Within HSE06, ordered Sr$_{0.5}$Ca$_{0.5}$S (R-3m) is found to have a net spin moment of 0.00 Bohr magnetons per atom.
Within evGW0, Ga$_{2}$Mg$_{2}$S$_{4}$Se (P-3m1) is found to have a calculated band gap E$_{g}$ of 2.21 eV.